## HfZrO<sub>4</sub> in Pc, (010)-oriented surface, 5.2 Å film
PBE results
remark: doubtful: the cells may differ in a second way, such as a distortion that only some of them made, so their differences needn't come from the stated change
EA: 3.49 eV

## Ga<sub>3</sub>AlN<sub>4</sub> in P3m1
HSE06@PBE results
calculated widest band gap in the vicinity of the Fermi level: 3.685 eV
calculated electronic gap between occupied and empty levels: 3.685 eV
expt.: Al0.25Ga0.75N (alloy, amorphous): optical gap = 4.1 eV (film, from transmission cutoff near 300 nm, UV-visible transmission)

## PdNiGe in Pmn2<sub>1</sub>, (100)-oriented surface, 3.9 Å film
PBEsol results
average nearest-neighbor distance: 2.419 Å
slab thickness d between the centres of the outermost atoms: 2.686 Å
minimum interatomic distance: 2.350 Å

## WMo<sub>3</sub> in P4/mmm, (110)-oriented surface, 4.5 Å film
EAM (force field) results
γ<sub>surf</sub>: 2.27 J/m^2

## Th<sub>2</sub>SiGeO<sub>8</sub> in I-4m2
HSE03 results
calculated widest band gap in the vicinity of the Fermi level: 6.043 eV
calculated electronic gap between occupied and empty levels: 6.043 eV

## NaNbO3 in R3c, (11-20) surface, 10.8 Å film
HSE06@PBE results
calculated bandgap: 4.55 eV
expt.: bulk NaNbO3 (Pbcm): band gap = 3.4 eV (approximate typical value)

## FeSb2, (001) film, about 8 Å thick
AM05 results
net spin moment: 0.55 μB per atom

## Al5P2As3 in R3m, neutral Al-on-P antisite (site 2 of 2), 70-atom cell, from the pure elements
r2SCAN results
remark: doubtful: it includes the strain energy of another functional's geometry
formation energy E<sub>f</sub>: 4.41 eV